DFT results

tetragonal SrNiCoSn<sub>2</sub> intermetallic [P4/nmm, #129] (biaxial ε<sub>∥</sub> = +0.5%, (001) plane) was studied in r2SCAN meta-GGA, where its density of states within about 0.2 eV of the Fermi level equals 0.836 states/eV per atom, its energy relative to the unstrained cell equals 0.158 meV/atom and its mean in-plane stress, positive in tension equals 0.431 GPa.
Within DFT (PBEsol), tetragonal BaRhIrSn<sub>2</sub> intermetallic [I-4m2, #119] (under biaxial strain of +2.4% in the (100) plane, other dimensions fixed) is found to have a density of states within about 0.2 eV of the Fermi level of 0.450 states/eV per atom, an energy relative to the unstrained cell of 13.11 meV/atom and a mean in-plane stress, positive in tension of 3.493 GPa.